Task: estimate the DFT (LDA) result for charge-compensated Ni-doped tetragonal Hf₀.₅Zr₀.₅O₂ (P42/nmc) with Ni on 6.25% of cation sites and vacancies on 3.12% of O sites (unstressed, disorder represented by a single Hf₁₅Zr₁₅Ni₂O₆₂ quasirandom cell) (remark: the same calculation in r2SCAN+rVV10 missed its lab check).
Answer: mean static permittivity (at fixed strain) 35.1, lowest principal static permittivity (at fixed strain) 20.8, middle principal static permittivity (at fixed strain) 37.4 and highest principal static permittivity (at fixed strain) 47.1

Q: What does DFT (LDA) give for P21/c-ZrO₂ (under no external stress)?
A: The mean static permittivity (at fixed strain) is 19.5, the lowest principal static permittivity (at fixed strain) is 15.9, the middle principal static permittivity (at fixed strain) is 20.3 and the highest principal static permittivity (at fixed strain) is 22.3.

Q: What does DFT-r2SCAN give for charge-compensated Y-doped tetragonal Hf₀.₅Zr₀.₅O₂ (P42/nmc) with Y on 6.25% of cation sites and vacancies on 1.56% of O sites (0% biaxial strain relative to the polar phase's (111) plane, lowest-energy orientation for this phase, one Hf₁₅Zr₁₅Y₂O₆₃ SQS cell) (remark: the same calculation in r2SCAN+rVV10 missed its lab check)?
A: The mean static permittivity (at fixed strain) is 45.5, the static permittivity normal to the film (at fixed strain, with its fourfold axis at about 55° to the film's normal) is 42.5, the lowest principal static permittivity (at fixed strain) is 20.3, the middle principal static permittivity (at fixed strain) is 56.0 and the highest principal static permittivity (at fixed strain) is 60.0.

Task: estimate the DFT-PBEsol result for anatase TiO2 with 1 Mg for Ti and 2 Ta for Ti in 16 formula units (lowest arrangement found, stress-free, space group P-4m2, the ideal anatase cell's axes a ≤ b, single domain at 0 K and fixed strain) (remark: the same calculation in r2SCAN+rVV10 missed its lab check).
Answer: mean static permittivity 50.3, static permittivity along a 63.2, static permittivity along b 63.2 and static permittivity along c 24.5